Formula, Space group, Theory, Remark, Alloy formation enthalpy from the C2/m parent compounds Si2C3 and Ge2C3 [meV/atom]
SiGeC3, Cm, vdW-DF3-opt2, doubtful: it includes the strain energy of another functional's geometry, 4.724